Computed values

Calculations on the gas-phase dissociative ionization e⁻ + WO2H(OiPr) → WO2(OiPr)⁺ + H + 2 e⁻ with r²SCAN-D4//ωB97X-D3(BJ) (remark: not checked against measurements) yield a thermochemical onset at 0 K of 11.83 eV.

Calculations on gaseous GaCl(OH2)⁻ (doublet, in loosely held pieces, anion of: aquachlorogallium) with ωB97X-D3(BJ) yield a d(Ga–Cl) of 2.401 Å and a d(Ga–O) of 3.646 Å.

With RPBE//r²SCAN+rVV10, we obtain for the reaction O-H* + O-AlMeCl* → (O)2AlCl* + CH4 (later ligand exchange; following O-H* + AlMe2Cl → O-AlMeCl* + CH4; the grafted Al is bonded to one O and one OH of the surface) on amorphous InGaZnO4 surface with an OH density of 6.9 nm⁻² (1.16 nm² surface cell) (remark: r2SCAN+rVV10 missed its lab check on barriers; one patch of a glass that a learned potential made) a ΔE‡ of 1.09 eV and a reverse reaction barrier relative to the adsorbed product state of 1.05 eV.

Calculations on a Cl atom (in Cl3HOTa; bonded to Ta; Cl-Ta 2.38 Å; one of 2 alike) of the adsorbed product of the step O-TaCl4* + H2O → O-TaCl3(OH)* + HCl (earlier: TaCl5 binds at O-H and loses Cl as HCl) on α-cristobalite SiO2 (101) with silanol number αOH = 4.9 nm⁻² (single silanols) (surface concentration Γ = 0.61 nm⁻²) with r²SCAN ΔSCF on r²SCAN+rVV10 geometries (remark: not checked against measurements; the product may have lower forms) yield a shift in chlorine 2p3/2 binding energy from the average for nonequivalent chlorine atoms bonded to tantalum in TaCl5 vapor of -1.21 eV, an initial-state part of the Cl 2p3/2 shift (relative to Cl bonded to Ta in gaseous TaCl5, the mean over its unlike such atoms) of -0.78 eV and a final-state (screening) part of the Cl 2p3/2 shift (relative to Cl bonded to Ta in gaseous TaCl5, the mean over its unlike such atoms) of -0.43 eV.

Calculations on an Sn atom dissolved interstitially in amorphous Al2O3 (net charge 0, mean of per-cell minimum-energy sites) with HSE06 on r²SCAN geometries (remark: not checked against measurements; a learned potential made the glass) yield a solution energy relative to a free tin atom of 0.23 eV.

Calculations on N occupying the oxygen site in amorphous 5:1:3 In-Ga-Zn oxide (host O site with Zn/In/Zn/In neighbours originally at 1.99/2.08/2.12/2.19 Å) with r²SCAN (remark: a learned potential made the glass; not checked against measurements, and a related check on crystals missed; one site in one model; may include the glass's own relaxation) yield a (+/−) level relative to the valence band maximum of 0.74 eV.

Calculations on substitutional P at a lattice site 0.7 Å below the stepped Ir(211) surface with r²SCAN+rVV10 on rescaled rev-vdW-DF2 geometries (remark: the same calculation in rev-vdW-DF2 missed its lab check on pure metals) yield a P-on-Ir defect formation energy E_f (chemical potentials: gas-phase PH3 − 3/2 H2 for P, elemental solid for Ir) of -0.76 eV and a ΔE_seg (this site minus the equivalent site at 4.6 Å depth) of -2.06 eV.

With r²SCAN+rVV10//rev-vdW-DF2, we obtain for TiBr3(a) → TiBr2(a) + Br(a) on TiN(100)-N/Ti (remark: this method puts whole depositions too far uphill) a reaction energy at infinite separation of the adsorbed species of 0.48 eV.

With rev-vdW-DF2, we obtain for a 5-atom tungsten nucleus on the clean α-MoO3(010) surface (lowest-energy structure found, unreacted with the surface) (remark: the same calculation in r2SCAN+rVV10 missed its lab check; may include a change of the surface itself; an atom lies within the surface; a much lower form may have been missed; rests on an intact structure that is metastable against reacting with the surface; the program warned about an electronic state) an energy per atom relative to the bulk metal of 1.44 eV, a cluster binding energy per atom with respect to atoms in vacuum (> 0 if bound) of 7.29 eV and an energy to split into supported clusters of 3 and 2 atoms of -0.59 eV.

Calculations on the reaction Ta(NtBu)(NMe2)3 → Ta(NtBu)(NMe2)2* + NMe2* (Ta(NtBu)(NMe2)3 = (tert-butylimido)tris(dimethylamido)tantalum) on bare W(110) (1.13 nm² cell) with RPBE//r²SCAN+rVV10 (remark: r2SCAN+rVV10 missed its lab check on barriers) yield an activation barrier relative to the adsorbed state of 0.13 eV and an ETS relative to the separated reactants of -0.19 eV.

With HISS + transition-state theory with a kT/h prefactor, we obtain for the •Si≡O3 defect near the SiO2/Si(001) interface (3.1 Å into the amorphous SiO2 from interface 1, total charge +1, reaction: Si-H + H on an anion → bare Si + H2) (remark: one path at one site in one model; the H2 is bound to the site; the same calculation in HSE06 missed its lab check) a log10(kf/s⁻¹) with zero-point energy correction at 125 °C of -1.0, a log10(kf/s⁻¹) with zero-point energy correction at 400 °C of 4.9, a log10 of the backward rate constant in s⁻¹, including ZPE correction, at 125 °C of 9.5 and a log10 of the backward rate constant in s⁻¹, including ZPE correction, at 400 °C of 11.1.

Calculations on the gas-phase dissociation SbH2(iPr) → SbH(iPr) + H with PBE0-D3(BJ)//ωB97X-D3(BJ) (remark: not checked against measurements) yield a D_0 of 2.71 eV.

With transition-state theory on HSE06-D3(BJ)//r²SCAN+rVV10, we obtain for aniline adsorbed on hydroxylated monoclinic ZrO2(-111), with 4.5 bridging OH per nm² (1.33 nm² cell) (remark: not checked against measurements; includes a rearrangement of the surface) an Arrhenius activation energy for molecular desorption (250 °C) of 1.70 eV, a 150 °C rate constant for desorption as the intact molecule, as log10(k/s⁻¹) of -2.6, a 250 °C rate constant for desorption as the intact molecule, as log10(k/s⁻¹) of 1.3, a 350 °C rate constant for desorption as the intact molecule, as log10(k/s⁻¹) of 3.9 and a 450 °C rate constant for desorption as the intact molecule, as log10(k/s⁻¹) of 5.8.

Calculations on SiF3CH3 adsorbed on Si-terminated PtSi(011) (axes b < a < c) with RPBE//rev-vdW-DF2 (remark: the same calculation in rev-vdW-DF2 missed its lab check) yield an Ead (negative = bound) of 0.13 eV and a formation energy referenced to gas-phase CH4, SiH4, HF and H2 of -3.24 eV.

Calculations on the Ti + Rb system (two neutral atoms in free space) (lowest state found, E(AB) − E(A) − E(B)) with scalar-relativistic PBE0 (remark: not checked against measurements) yield a V(r = 0.25 Å) of 8665.2 eV, a V(r = 0.3 Å) of 5690.2 eV, a V(r = 0.35 Å) of 3959.5 eV, a V(r = 0.4 Å) of 2716.7 eV, a V(r = 0.45 Å) of 1917.2 eV and a V(r = 0.5 Å) of 1399.6 eV.

With B3LYP-D4/C-PCM, we obtain for the second transition state in the aqueous cleavage of the Si-O bond of SiF2-O in the ring SiF2O(SiH2O)4 (a cluster model of SiO2) by F⁻ (3 further explicit waters, etchant at 1 mol/L, associative path; at this point: Si-O forms) a Si–O distance to the leaving group of 1.663 Å, an abs(ν_imag) of 83 cm⁻¹, an interatomic distance r(Si-O) for the developing bond of 2.900 Å and a ∠(incoming group···central atom–leaving group) of 177 °.

With CCSD(T)//ωB97X-D3(BJ), we obtain for gaseous IrCl2Br (name: bromodichloroiridium) (remark: not checked against measurements; a ground state's spin is unsure) an AIE of 9.48 eV, an adiabatic electron affinity of 3.43 eV and a vertical photodetachment energy of the anion of 3.56 eV.

Calculations on an Al atom (bonded to 5 O at 1.73 to 2.16 Å; 3.9 Å into the amorphous Al2O3 from the electrode's outer plane) in a stack of amorphous Al2O3 between TiN(001) electrodes with 5.2 more O per nm² with LAK ΔSCF on r²SCAN geometries (remark: atoms' shifts narrowly missed their lab check; one small model of the interface; the stack has a lower, rebuilt form; the oxide's binding energies are probably too high) yield a Fermi-level-referenced Al 2p binding energy (calibrated with one measured line) of 74.69 eV.

Calculations on splitting of chemisorbed HBr into bromine and hydrogen adatoms on Mo(110) pre-covered by bromine at 6.2 atoms/nm² (surface cell area 1.12 nm²) with r²SCAN+rVV10//rev-vdW-DF2 (remark: the same calculation in rev-vdW-DF2 missed its lab check on clean surfaces' barriers; any barrier to entering the layer is left out; the saddle is mainly another motion than the bond's breaking) yield a transition-state level on the energy profile, with the gas-phase reactant as zero of -0.45 eV.

Calculations on In-substituted wurtzite AlN (16.7% cation-site substitution) ((0001) layer biaxially strained by +2%, one Al40In8N48 quasirandom cell, no configurational averaging) with r²SCAN (remark: not checked against measurements) yield a lattice parameter a of 3.240 Å and a unit-cell edge c of 5.047 Å.

With rev-vdW-DF2, we obtain for CH2C(O)CHCCH on the Sc/Si-terminated ScSi(010) surface (c < a < b setting) a minimum bond length from adsorbed-species carbon to surface silicon of 1.96 Å, a minimum bond length from adsorbed-species carbon to surface scandium of 2.33 Å, a minimum bond length from adsorbed-species oxygen to surface scandium of 1.99 Å, a longest C-C bond length in the adsorbate of 1.45 Å and an adsorbate C–O bond length of 1.33 Å.

Calculations on Mg on Ga's site next to interstitial H in zinc-blende GaP (F-43m) (in its lowest form at each charge) with DD-r²SCAN (remark: the pair may not be bound; not checked against measurements) yield a (0/2−) level relative to the valence band maximum of 1.78 eV, a shift per unit pressure of the (0/-2) defect level measured from the valence band edge, ET − EV of -17 meV/GPa and a pressure coefficient of the energy separation from the (0/-2) level up to the CBM of -1 meV/GPa.

With HISS, we obtain for boron on the carbon site in 4H-silicon carbide (quasi-cubic C site, spin moment 2 μB in charge state +1 and 1 μB in charge state 0) (remark: such values missed their lab check) an energy released on relaxing charge state +1 from the equilibrium geometry of charge state 0 to its own of 0.39 eV, a Huang–Rhys factor in charge state +1, starting from the geometry of charge state 0 of 5.7, an effective phonon energy at charge +1, +1/0 configuration coordinate of 61 meV, an energy released on relaxing charge state 0 from the equilibrium geometry of charge state +1 to its own of 0.49 eV, a Huang–Rhys factor in charge state 0, starting from the geometry of charge state +1 of 6.3 and an effective phonon energy at charge 0, +1/0 configuration coordinate of 72 meV.

Calculations on an F atom (bonded to 3 Ru of the surface) of the adsorbed product of the step MoF6 → MoF5* + F* on clean Ru(0001) surface (surface concentration Γ = 0.99 nm⁻²) with r²SCAN+rVV10 (remark: the product may have lower forms) yield a d_min(F_ads–Ru_surf) of 2.23 Å, a maximum F–Ru bond distance to the substrate of 2.25 Å and a vertical distance above the highest heavy atom of the adsorbate-free surface of 1.6 Å.